Calculated properties

r²SCAN run on Sm2MgSi2 in P4/mbm, elements: metals finished: energy of the cheapest swap of two unlike atoms = 2.35 eV
r²SCAN run on B20 ruthenium monosilicide finished: energy of the cheapest swap of two unlike atoms = 2.69 eV
r²SCAN run on TaCu3Po4 in P-43m, elements: metals (remark: another defect is cheaper) finished: energy of the cheapest swap of two unlike atoms = 2.73 eV
r²SCAN run on Ta2SiC in P63/mmc, elements: metals finished: energy of the cheapest swap of two unlike atoms = 4.90 eV
r²SCAN run on CaF2-type cobalt disilicide, elements: metals finished: energy of the cheapest swap of two unlike atoms = 2.63 eV
r2SCAN+U run on Cr2Ti2O7 in P-1, elements: metals finished: energy of the cheapest swap of two unlike atoms = 0.11 eV
r²SCAN run on CoNi2H in P-3m1, elements: metals finished: energy of the cheapest swap of two unlike atoms = 0.00 eV
r²SCAN run on Cu3Au-type Ni3Pt finished: energy of the cheapest swap of two unlike atoms = 0.29 eV
r²SCAN run on SrRhAs in P213 finished: energy of the cheapest swap of two unlike atoms = 2.74 eV
r2SCAN+rVV10 run on Pr3SbSe3 in R3c, elements: metals finished: energy of the cheapest swap of two unlike atoms = 6.35 eV
r²SCAN run on MgAgAs-type ErPdSb, elements: metals (remark: another defect is cheaper) finished: energy of the cheapest swap of two unlike atoms = 6.73 eV
r2SCAN+rVV10 run on KIn4As3Se2 in P-4m2, elements: metals finished: energy of the cheapest swap of two unlike atoms = 2.94 eV
r²SCAN run on CaCu5-type lanthanum pentanickel, elements: metals (remark: another defect is cheaper) finished: energy of the cheapest swap of two unlike atoms = 4.49 eV
r²SCAN run on Sc4InSe6 in Cmcm finished: energy of the cheapest swap of two unlike atoms = 0.84 eV
r²SCAN run on HfPtGe in P63mc, elements: metals finished: energy of the cheapest swap of two unlike atoms = 2.85 eV
r2SCAN+rVV10 run on rock-salt cadmium telluride in Fm-3m finished: energy of the cheapest swap of two unlike atoms = 1.60 eV
r2SCAN+rVV10 run on CsAgHfSe2S in P21/m, elements: metals finished: energy of the cheapest swap of two unlike atoms = 1.77 eV
r²SCAN run on Hf3Cu4Sn4 in P-43m, elements: metals finished: energy of the cheapest swap of two unlike atoms = 1.59 eV
r²SCAN run on ScCuSn in F-43m, elements: metals finished: energy of the cheapest swap of two unlike atoms = 3.42 eV
r²SCAN run on Ti6Ge5 in Ibam finished: energy of the cheapest swap of two unlike atoms = 3.64 eV
r2SCAN+rVV10 run on KTmZrSe4 in Pnma finished: energy of the cheapest swap of two unlike atoms = -0.22 eV
r2SCAN+U run on CaFe3O(PO4)3 in P21/m finished: energy of the cheapest swap of two unlike atoms = 2.24 eV
r2SCAN+rVV10 run on RbInTeSe in R3m, elements: metals finished: energy of the cheapest swap of two unlike atoms = 2.28 eV
r²SCAN run on Li2Mg2W2O9 in P3c1, elements: metals finished: energy of the cheapest swap of two unlike atoms = -0.20 eV